Computed values

We ran HSE06-D3(BJ)//r2SCAN+rVV10 on the reaction C5H13O3Si* + H2O → C5H14O3Si + OH* at a full inhibitor layer of trimethoxy(propyl)silane (bound by Si(nPr)(OMe)3 + H* → SiC5H13O2* + CH4O; 2.0 per nm²) on native oxide of tungsten, modeled as amorphous WO3 with 4.1 OH per nm² (1.46 nm² cell) (remark: r2SCAN+rVV10 missed its lab check on layers' densities and losses; a higher saddle may lie on the way; one patch of a glass that a learned potential made) and found that its reaction barrier from the adsorbed state is 1.54 eV and its TS energy relative to separated reactants is 1.25 eV.
When the reaction Mo(CO)2(NO)* + H2 → MoH(CO)2(NO)* + H* (with that H on an atom that held the fragment) on β-Si3N4(0001) with 6.0 OH and 6.0 NH per nm², carrying the product of O-H* + Mo(MeCp)(CO)2(NO) → O-Mo(CO)2(NO)* + MeCpH (1.50 nm² cell) is calculated with r2SCAN+rVV10 (remark: not checked against measurements; the precursor's own reaction is doubtful; the slab has a lower form), the reaction barrier from the adsorbed state is 1.23 eV, the TS energy relative to separated reactants is 0.97 eV and the energy change of reaction from isolated reactants to adsorbed products is 0.69 eV.
When the reaction Ru(EtCp)2 → Ru(EtCp)* + EtCp* (Ru(EtCp)2 = bis(ethylcyclopentadienyl)ruthenium) on adsorbate-free (010) face of NiSi (Miller indices referred to the Pnma cell with b shortest) (1.13 nm² cell) is calculated with r2SCAN+rVV10 (remark: this method missed its lab check on barriers; a higher saddle may lie on the way; crowded by its periodic images; the adsorbed molecule has a nearly broken bond; the slab has a lower form), the reaction barrier from the adsorbed state is 0.42 eV.
When the reaction HfCp(NMe2)3 → Hf(NMe2)3* + C5H5* (HfCp(NMe2)3 = (cyclopentadienyl)tris(dimethylamido)hafnium) on Ru(0001)-(2×2)-O (0.25 ML, hcp sites) (1.01 nm² cell) is calculated with rev-vdW-DF2//r2SCAN+rVV10 (remark: r2SCAN+rVV10 missed its lab check on barriers; crowded by its periodic images; from a constrained structure, not a true saddle; the adsorbed molecule has a nearly broken bond), the reaction barrier from the adsorbed state is 0.71 eV.
We ran rev-vdW-DF2//r2SCAN+rVV10 on the reaction C3H9Si* + HNMe2 → C5H15NSi + H* (HNMe2 = dimethylamine) at a full inhibitor layer of (dimethylamino)trimethylsilane (bound by SiMe3(NMe2) + H* → SiC3H9* + C2H7N; 0.7 per nm²) on SiOCH, modeled as methylated amorphous SiO2 with 2.8 Si-CH3 and 1.4 OH per nm² (1.45 nm² cell) (remark: r2SCAN+rVV10 missed its lab check on layers' densities and losses; a higher saddle may lie on the way; one patch of a glass that a learned potential made; the slab may have a lower form) and found that its reaction barrier from the adsorbed state is 0.99 eV and its TS energy relative to separated reactants is 0.67 eV.
When the reaction HfCp(NMe2)3 → Hf(C5H5)(NMe2)2* + NMe2* (HfCp(NMe2)3 = (cyclopentadienyl)tris(dimethylamido)hafnium) on distorted cubic TaN(100), bare (1.54 nm² cell) is calculated with RPBE//r2SCAN+rVV10 (remark: r2SCAN+rVV10 missed its lab check on barriers; a structure isn't fully relaxed; includes a rearrangement of the surface; its electronic state is in doubt; the ideal slab's distortion is peculiar to this cell), the reaction barrier from the adsorbed state is 0.40 eV.
When the reaction Ru(C6H6)(chd) → C12H13Ru* + H* (by C-H scission; Ru(C6H6)(chd) = (benzene)(1,3-cyclohexadiene)ruthenium) on TiN(111) ending in a complete oxygen layer at the would-be nitrogen sites, with every third O atom bonded to H (0.93 nm² cell) is calculated with rev-vdW-DF2//r2SCAN+rVV10 (remark: r2SCAN+rVV10 missed its lab check on barriers; a higher saddle may lie on the way; a structure isn't fully relaxed; other bonds change too), the reaction barrier from the adsorbed state is 2.83 eV and the TS energy relative to separated reactants is 2.01 eV.
When the reaction Ru(tmm)(CO)3 → Ru(tmm)(CO)2* + CO* (and then CO leaves to the gas; Ru(tmm)(CO)3 = tricarbonyl(trimethylenemethane)ruthenium) on Cu(100)(c(2×2))-Cl with Cl at θ = 0.5 in hollow sites of fourfold coordination (1.01 nm² cell) is calculated with rev-vdW-DF2//r2SCAN+rVV10 (remark: r2SCAN+rVV10 missed its lab check on barriers; a higher saddle may lie on the way), the reaction barrier from the adsorbed state is 2.00 eV and the TS energy relative to separated reactants is 1.62 eV.
When the reaction MoO2Br* + H2 → MoHO2* + HBr on Cu2O(100) terminated by 5.6 bridging OH per nm² (native Cu oxide model) with the chemisorbed product of MoO2Br2 at O-H*, namely O-MoO2Br*, after HBr is eliminated (1.43 nm² cell) is calculated with r2SCAN+rVV10 (remark: not checked against measurements), the reaction barrier from the adsorbed state is 1.43 eV, the TS energy relative to separated reactants is 1.33 eV, the energy change of reaction from isolated reactants to adsorbed products is 1.11 eV, the reaction energy from the separated reactants to the separated products is 1.49 eV and the energy cost of desorbing the volatile by-product is 0.38 eV.
We ran RPBE//r2SCAN+rVV10 on the reaction hexyne → C6H10* (in which the surface's O-H bond parts; hexyne = 3-hexyne) on disordered RuO2 layer on Ru(0001), with 3.8 OH per nm² (a model of ruthenium's native oxide) (1.57 nm² cell) (remark: r2SCAN+rVV10 missed its lab check on barriers; its electronic state is in doubt; one patch of a glass that a learned potential made; the saddle covers only part of the step) and found that its reaction barrier from the adsorbed state is 0.26 eV and its TS energy relative to separated reactants is 0.94 eV.
We ran optB88-vdW//r2SCAN+rVV10 on the reaction C5H13O2Si* + H2O → C5H14O2Si + OH* at a full inhibitor layer of trimethoxy(propyl)silane (bound by Si(nPr)(OMe)3 → SiC5H13O2* + CH3O*; 1.3 per nm²) on pristine C54-TiSi2(001) (1.57 nm² cell) (remark: r2SCAN+rVV10 missed its lab check on layers' densities and losses; the slab has a lower form) and found that its reaction barrier from the adsorbed state is 0.64 eV, its TS energy relative to separated reactants is -0.22 eV, its energy change of reaction from isolated reactants to adsorbed products is -0.99 eV, its reaction energy from the separated reactants to the separated products is 0.65 eV and its energy cost of desorbing the volatile by-product is 1.65 eV.
When the reaction Ru(cymene)(chd·H)* + H2 → Ru(chd·H)(H2)* + cymene (with the co-reactant's H-H bond parted) on amorphous HfO2 with 6.7 OH per nm², functionalized through O-H* + Ru(cymene)(chd) → O-Ru(cymene)(chd·H)*, chd = cyclohexadiene (1.19 nm² cell) is calculated with r2SCAN+rVV10 (remark: not checked against measurements; a lower path may exist; a structure isn't fully relaxed; crowded by its periodic images; one patch of a glass that a learned potential made; the saddle may be that of another motion), the reaction barrier from the adsorbed state is 1.43 eV and the TS energy relative to separated reactants is 1.29 eV.
When the reaction Ru(EtCp)2 → C14H17Ru* + H* (by C-H scission; Ru(EtCp)2 = bis(ethylcyclopentadienyl)ruthenium) at a full inhibitor layer of aniline (bound by aniline → C6H6N* + ½ H2; 4.3 per nm²), less one molecule per cell, on bare NiAl(110) slab (0.92 nm² cell) is calculated with rev-vdW-DF2//r2SCAN+rVV10 (remark: not checked against measurements; crowded by its periodic images), the reaction barrier from the adsorbed state is 2.02 eV.
When the reaction Ru(PhEt)(Et-chd) → Ru(PhEt)* + Et-chd (Ru(PhEt)(Et-chd) = (1-ethyl-1,4-cyclohexadiene)(ethylbenzene)ruthenium) on amorphous Al2O3 with 7.2 F per nm² (1.11 nm² cell) is calculated with optB88-vdW//r2SCAN+rVV10 (remark: r2SCAN+rVV10 missed its lab check on barriers; a higher saddle may lie on the way; a lower path may exist; crowded by its periodic images; one patch of a glass that a learned potential made; the saddle may be that of another motion; the slab has a lower form), the reaction barrier from the adsorbed state is 2.06 eV and the TS energy relative to separated reactants is 0.41 eV.
When the reaction CHO2* + H2O → HCOOH + OH* at a full inhibitor layer of HCOOH (bound by HCOOH → CHO2* + ½ H2; 7.4 per nm²) on clean W(110) surface (1.48 nm² cell) is calculated with r2SCAN+rVV10 (remark: this method missed its lab check on layers' densities and losses), the reaction barrier from the adsorbed state is 0.70 eV, the TS energy relative to separated reactants is 0.06 eV, the energy change of reaction from isolated reactants to adsorbed products is -0.04 eV, the reaction energy from the separated reactants to the separated products is 1.33 eV, the ΔE, separated reactants → separated products, annealed surface is 1.05 eV and the energy cost of desorbing the volatile by-product is 1.36 eV.
When the reaction Ru(CO)3(chd·H)* + H2 → RuH(CO)3* + chd·H2 on amorphous TiO2 with 4.1 OH per nm², carrying the product of O-H* + Ru(chd)(CO)3 → O-Ru(CO)3(chd·H)* (1.46 nm² cell) is calculated with rev-vdW-DF2//r2SCAN+rVV10 (remark: not checked against measurements; one patch of a glass that a learned potential made), the reaction barrier from the adsorbed state is 1.15 eV, the TS energy relative to separated reactants is 1.05 eV, the energy change of reaction from isolated reactants to adsorbed products is 0.32 eV, the reaction energy from the separated reactants to the separated products is 0.98 eV, the ΔE, separated reactants → separated products, annealed surface is 0.33 eV and the energy cost of desorbing the volatile by-product is 0.66 eV.